Computed values

formula, symmetry, case, method, result
α-FeSi2, -, (001) in-plane biaxial strain of -1.6%, SG4, frequency of the lowest Γ-point optical mode (negative values denote imaginary frequencies) 234.9 cm-1
Ti2SiSn, "I-4m2, No. 119", with the lattice vectors of Ti2AlSn, HSE06 hybrid DFT, frequency of the lowest Γ-point optical mode (negative values denote imaginary frequencies) 69.42 cm-1
Mg2Zn3SSe4, "R3m, No. 160", (10-10) in-plane biaxial strain of +0.8%, DFT (PBEsol), frequency of the lowest Γ-point optical mode (negative values denote imaginary frequencies) 34.16 cm-1
GeSi3, "P2/m, No. 10", "-1.5% (010) biaxial strain, out-of-plane dimension fixed", optB88-vdW, frequency of the lowest Γ-point optical mode (negative values denote imaginary frequencies) 75.30 cm-1
Al2SiTe, I-42d, -, r2SCAN meta-GGA, frequency of the lowest Γ-point optical mode (negative values denote imaginary frequencies) 81.09 cm-1
KTaO3, Pm-3m, -, DFT (PBEsol), frequency of the lowest Γ-point optical mode (negative values denote imaginary frequencies) 49.66 cm-1
GaAl2P2As, "I-4m2, No. 119", -, GFN1-xTB (tight binding), frequency of the lowest Γ-point optical mode (negative values denote imaginary frequencies) 78.03 cm-1
Ga2Al3As5, "Cm, No. 8", under 1 GPa, DFT (PBEsol), frequency of the lowest Γ-point optical mode (negative values denote imaginary frequencies) 68.23 cm-1; average ε_∞ 10.83; mean long-wavelength refractive index 3.291
AuCd2Ga, "R3m, No. 160", -, DFT (PBEsol), frequency of the lowest Γ-point optical mode (negative values denote imaginary frequencies) 67.89 cm-1
TiRhCo2, "I4/mmm, No. 139", under 4.5 GPa, MACE-MPA-0 (machine-learned potential), frequency of the lowest Γ-point optical mode (negative values denote imaginary frequencies) 144.4 cm-1
Mo2Ti3Mn, "R-3m, No. 166", with the lattice vectors of Ta2Ti3Mn, HSEsol, frequency of the lowest Γ-point optical mode (negative values denote imaginary frequencies) 28.66 cm-1
Al3BP3As, Pmm2, -1% biaxial strain in the (001) plane, r2SCAN meta-GGA, frequency of the lowest Γ-point optical mode (negative values denote imaginary frequencies) 97.13 cm-1; orientation-averaged phonon thermal conductivity at 300 K 37.09 W m-1 K-1; isotropic average of the lattice thermal conductivity tensor at 300 K in the absence of isotopic disorder 37.23 W m-1 K-1